Calculated properties

Crystal  Case  Theory  Remark  Result
silicon-rich hydrogenated amorphous silicon nitride (SiN:H) with 13% H (modelled as Si52N56H16)  reaction Si-H + H2 → Si-H + H2 of one molecule with one Si-H bond, at one 1.46 Å bond picked as typical, with the attacked Si bonded to 1 H, 2 N and 1 Si, and the leaving H to 1 Si, before the molecule comes  r2SCAN+rVV10  the glass is a bond-switching model  Bader charge of the attacked Si 2.29 e; Bader charge of the leaving H -0.67 e
a-SiOC (9 at.% C, H-free, Si42C10O64 supercell)  reaction Si-C + HBr → Si-Br + H-C of one molecule with one Si-C bond, at one 1.85 Å bond picked as typical, with the attacked Si bonded to 3 O and 1 C, and the leaving C to 4 Si at angles of 106°, 114° and 122° to the bond, with the molecule beside it, before it reacts  r2SCAN+rVV10  the glass is a bond-switching model  Bader charge of the attacked Si 3.14 e; Bader charge of the leaving C -2.76 e; Bader charge of the molecule's Br -0.14 e; Bader charge of the transferred H 0.16 e
vitreous Hf2Si2O5N2  reaction Si-N + HBr → Si-Br + H-N of one molecule with one Si-N bond, at one 1.78 Å bond picked for a low transition state, with the attacked Si bonded to 2 O and 2 N, and the leaving N to 1 Si and 3 Hf at angles of 98°, 112° and 136° to the bond, before the molecule comes  r2SCAN+rVV10  a learned potential made the glass  Bader charge of the attacked Si 3.15 e; Bader charge of the leaving N -1.98 e
vitreous Zn2SiO4  reaction Si-O + CH3OH → Si-OCH3 + H-O of one molecule with one Si-O bond, d(Si–O) = 1.65 Å, chosen as typical, attacked SiO_4 site, leaving O coordinated by 1 Si and 2 Zn (90°, 161° to the bond), molecule beside the bond, unreacted  r2SCAN+rVV10  a learned potential made the glass; other bonds change too  Bader charge of the attacked Si 3.22 e; Bader charge of the leaving O -1.47 e; Bader charge of the molecule's O -1.23 e; Bader charge of the transferred H 0.66 e